First-principles data

* LaScAgGa (space group F-43m, #216), (110)-oriented surface, 5.1 Å film: r2SCAN+SOC surface energy σ 0.89 J/m2
* Na2PbCdCl6 (space group R3), neutral Cl vacancy (site 1 of 2), 30-atom cell, from the pure elements: HSE06 (remark: doubtful: it includes the strain energy of another functional's geometry) E_f 3.36 eV
* Ti3WAl2C2 (space group P3m1, #156), (11-20)-oriented surface, 4.5 Å film: r2SCAN+SOC (remark: doubtful: it includes the strain energy of another functional's geometry) surface energy σ 2.66 J/m2
* MgMn4ZnSe6 (space group Amm2, #38): r²SCAN volume per atom 24.0 A^3/atom